Simulation summary

## La4RuAl [C2/c]
r2SCAN results
ħω_p: 2.09 eV
Fermi velocity vF (rms): 2.11 ×10⁵ m/s
ρλ: 26.0 ×10⁻¹⁶ Ω m²
minimum plasma frequency: 1.75 eV
maximum plasma frequency: 2.55 eV
ρλ product along the best axis: 18.9 ×10⁻¹⁶ Ω m²

## Na2SrZnAs2 [Pmc21]
r2SCAN results
minimum Zn–As interatomic distance: 2.58 Å
minimum Na–As interatomic distance: 2.86 Å
minimum Sr–As interatomic distance: 3.08 Å